DFT results

SnSTe [C2] by r²SCAN -> density of states within about 0.4 eV of the Fermi energy 0.252 states/eV per atom